First-principles data

[PBEsol on HSE06 geometries] HfZrO4 (Pc), Al on Zr's site next to W on Hf's site, polar orthorhombic phase, Hf and Zr in alternate (001) planes, charge -1, spin 1, about C1 symmetry, nucleus: Zr with 7 O at 2.04 to 2.28 Å, 3.46 Å from the atom with the most spin: net spin on the atom (in its Voronoi cell) = 0.010 electrons